Simulation summary

CuZnSSe (space group P3m1), +2% (10-10) biaxial strain
functional: SevenNet-l3i5 (machine-learned potential)
energy difference ΔE with respect to the unstrained lattice: 4.349 meV per atom
mean biaxial stress (tension positive): 1.729 GPa

TiSn3O8 (space group Immm), -3% strain applied along the [100] axis
functional: PBE
energy difference ΔE with respect to the unstrained lattice: 10.80 meV per atom
σ (uniaxial, tension positive): -9.637 GPa

InGaSeTe (space group Fmmm), +2.25% (001) biaxial strain
functional: RPBE
energy difference ΔE with respect to the unstrained lattice: 3.646 meV per atom
mean biaxial stress (tension positive): 0.842 GPa

Al3PAsSb (space group P3m1), -2% strain applied along the [11-20] axis
functional: PET-OMAD-S+D3(BJ) (machine-learned potential)
energy difference ΔE with respect to the unstrained lattice: 2.331 meV per atom
σ (uniaxial, tension positive): -1.595 GPa